Simulation summary

DFT (r2SCAN) predicts that the (0001) surface of NiTi3S6 (R-3) (ending in half a plane of Ni over 3 S) has an atom-projected moment m of the Ni atoms closest to the surface of 0.14 μ_B and an atom-projected moment m of the Ti atoms closest to the surface of 0.10 μ_B.
r2SCAN+U gives AgCoPO4 (100) (No. 2) (outermost layer O, subsurface O and AgP) an atom-projected moment m of the Co atoms closest to the surface of 2.57 μ_B.
DFT (r2SCAN) gives the (10-1) surface of Cs2RbFe(CN)6 (P21/c) (ending in N over C, N and N) an atom-projected moment m of the Fe atoms closest to the surface of 0.87 μ_B.
r2SCAN+U+rVV10 predicts that CrF5 (010) (No. 57) (outermost layer a half-occupied layer of F, subsurface F) has an atom-projected moment m of the Cr atoms closest to the surface of 0.81 μ_B.
DFT (r2SCAN) gives LiSr3RuO6 (01-12) (No. 167) (outermost layer a half-occupied layer of LiSr, subsurface O) an atom-projected moment m of the Ru atoms closest to the surface of 1.50 μ_B.
r2SCAN+U gives SrW2O6 (001) (No. 12) (outermost layer a half-occupied layer of Sr, subsurface 3 O) an atom-projected moment m of the W atoms closest to the surface of 0.43 μ_B.
DFT (r2SCAN) predicts that the (10-1) surface of Ca2GaRuO6 (P21/c) (ending in 2 O over O) has an atom-projected moment m of the Ru atoms closest to the surface of 1.33 μ_B.
DFT (r2SCAN) predicts that MnNb3Se6 (0001) (No. 182) (outermost layer a half-occupied layer of Mn, subsurface 3 Se) has an atom-projected moment m of the Mn atoms closest to the surface of 4.08 μ_B.
r2SCAN+U gives the (100) surface of Cr2TeO6 (P42/mnm) (ending in 3 O over Cr2Te) an atom-projected moment m of the Cr atoms closest to the surface of 2.21 μ_B.
DFT (r2SCAN) gives GdOF (0001) (No. 166) (outermost layer F, subsurface Gd) an atom-projected moment m of the Gd atoms closest to the surface of 6.86 μ_B.
DFT (r2SCAN) predicts that TiPo (0001) (No. 194) (outermost layer a half-occupied layer of Po, subsurface Ti) has an atom-projected moment m of the Ti atoms closest to the surface of 0.45 μ_B.
DFT (r2SCAN) gives the (10-12) surface of TiTe (P63/mmc) (ending in Te over 2 Ti) an atom-projected moment m of the Ti atoms closest to the surface of 1.27 μ_B.
r2SCAN+rVV10 gives the (100) surface of Cr2TiTe4 (C2/m) (ending in half a plane of Ti over Te) an atom-projected moment m of the Ti atoms closest to the surface of 1.45 μ_B and an atom-projected moment m of the Cr atoms closest to the surface of 3.33 μ_B.
DFT (r2SCAN) gives Ti2WO6 (10-10) (No. 162) (outermost layer TiO2, subsurface WO2) an atom-projected moment m of the Ti atoms closest to the surface of 0.61 μ_B and an atom-projected moment m of the W atoms closest to the surface of 0.30 μ_B.
r2SCAN+U predicts that kotoite-type Ni3(BO3)2 (011) (outermost layer O, subsurface NiO) has an atom-projected moment m of the Ni atoms closest to the surface of 1.63 μ_B.
r2SCAN+rVV10 gives C18H14CuN8 (010) (No. 2) (outermost layer N, subsurface C (out of CH), N, H, H, C, C, H (out of CH), C, C, CNH, H, C and C) an atom-projected moment m of the Cu atoms closest to the surface of 0.69 μ_B.
DFT (r2SCAN) gives Sr8Mn2FeN8 (010) (No. 12) (outermost layer Sr8Mn2FeN8, subsurface Sr8Mn2FeN8) an atom-projected moment m of the Mn atoms closest to the surface of 0.41 μ_B and an atom-projected moment m of the Fe atoms closest to the surface of 2.55 μ_B.
r2SCAN+U predicts that the (11-1) surface of Y2CoF8 (C2/m) (ending in F over YF, F and F) has an atom-projected moment m of the Co atoms closest to the surface of 2.60 μ_B.
DFT (r2SCAN) predicts that GaRuO4 (11-1) (No. 14) (outermost layer O, subsurface GaRuO2) has an atom-projected moment m of the Ru atoms closest to the surface of 1.11 μ_B.
r2SCAN+U gives CsFeBP3O11 (001) (No. 62) (outermost layer 2 O, subsurface O) an atom-projected moment m of the Fe atoms closest to the surface of 3.96 μ_B.
r2SCAN+U gives GdFeO3-type TbVO3 (100) (outermost layer 2 O, subsurface Tb) (remark: 4f moments left out) an atom-projected moment m of the V atoms closest to the surface of 1.42 μ_B.
r2SCAN+rVV10 predicts that 2H-TaSe2 (0001) (outermost layer Se, subsurface Ta) has an atom-projected moment m of the Ta atoms closest to the surface of 0.27 μ_B.
DFT (r2SCAN) gives Sr2BiIrO6 (11-20) (No. 148) (outermost layer O, subsurface O and O) an atom-projected moment m of the Ir atoms closest to the surface of 0.72 μ_B.
DFT (r2SCAN) gives the (101) surface of La3Ti2O7 (I4/mmm) (ending in half a plane of La over O, La and O) an atom-projected moment m of the Ti atoms closest to the surface of 0.72 μ_B.